Relaxed structures from a DFT study of RuCp2 adsorbed on bare Ge(100), with buckled dimers (p(2×2))

They can include metastable forms and reference structures, such as a clean host or a free molecule. Learned potentials proposed many of the starting structures, and made any amorphous part.

A slab (C10Ge56H26Ru), relaxed in r2SCAN+rVV10 with the first 32 atoms held:
93
Lattice="11.3135 0 0 0 11.3135 0 0 0 31" pbc="T T F"
H 3.683 0.842 5.007
H 9.322 0.855 5
H 4.815 1.974 5.007
H 10.459 1.992 5
H 0.855 3.665 5
H 6.498 3.683 5.007
H 1.992 4.802 5
H 7.63 4.815 5.007
H 3.665 6.511 5
H 9.34 6.498 5.007
H 4.802 7.649 5
H 10.472 7.63 5.007
H 0.842 9.34 5.007
H 6.511 9.322 5
H 1.974 10.472 5.007
H 7.649 10.459 5
Ge 2.828 0 5.938
Ge 8.485 0 5.938
Ge 0 2.828 5.938
Ge 5.657 2.828 5.938
Ge 2.828 5.657 5.938
Ge 8.485 5.657 5.938
Ge 0 8.485 5.938
Ge 5.657 8.485 5.938
Ge 1.414 1.414 7.353
Ge 7.071 1.414 7.353
Ge 4.243 4.243 7.353
Ge 9.899 4.243 7.353
Ge 1.414 7.071 7.353
Ge 7.071 7.071 7.353
Ge 4.243 9.899 7.353
Ge 9.899 9.899 7.353
Ge 8.435 8.515 8.747
Ge 11.286 0.039 8.758
Ge 2.838 2.82 8.765
Ge 8.526 2.792 8.77
Ge 0.005 5.633 8.752
Ge 5.641 5.675 8.758
Ge 2.843 8.489 8.763
Ge 5.696 11.278 8.776
Ge 4.25 1.362 10.143
Ge 7.1 4.251 10.091
Ge 9.882 7.097 10.061
Ge 1.431 9.963 10.095
Ge 1.385 4.187 10.193
Ge 4.266 7.099 10.222
Ge 9.89 1.391 10.294
Ge 7.079 9.888 10.287
Ge 11.195 8.629 11.379
Ge 5.775 2.759 11.493
Ge 2.764 5.671 11.54
Ge 8.447 5.725 11.481
Ge 2.823 0.005 11.571
Ge 0.068 2.757 11.732
Ge 5.626 8.506 11.75
Ge 8.536 11.241 11.783
Ge 1.282 7.219 12.748
Ge 4.265 4.173 12.826
Ge 9.865 4.273 12.986
Ge 6.894 1.196 13.142
Ge 7.216 7.143 13.09
Ge 4.158 9.964 13.108
Ge 1.443 1.262 13.198
Ge 10.038 9.827 13.165
Ge 7.786 3.35 13.832
Ge 10.586 6.455 13.908
H 3.776 6.594 13.935
H 1.89 4.744 14.147
Ge 6.104 5.173 14.12
Ge 3.506 2.269 14.223
Ge 2.189 8.929 14.24
Ge 5.159 0.321 14.698
Ge 8.886 8.147 14.702
Ge 0.434 10.812 14.787
C 3.275 6.352 14.863
C 2.262 5.339 14.973
Ru 4.186 4.41 15.533
C 2.858 7.511 15.723
C 1.312 5.798 15.994
H 3.605 8.088 16.267
H 0.486 5.208 16.372
C 1.684 7.031 16.448
H 6.299 2.537 16.529
C 5.529 3.213 16.868
H 3.773 1.853 17.111
H 6.601 5.172 17.109
C 4.183 2.85 17.174
C 5.684 4.605 17.169
H 1.175 7.599 17.217
C 3.497 4.016 17.606
C 4.424 5.104 17.604
H 2.456 4.08 17.881
H 4.201 6.122 17.883
